At the r2SCAN with spin–orbit coupling level, K2O2S2U (C2/m) shows a spin-splitting energy ΔE (VB) of 0.00 meV, a linear spin-splitting coefficient for holes of 0.00 eV Å, a conduction band spin-splitting energy of 0.00 meV and a conduction-band spin-splitting constant α of 0.00 eV Å.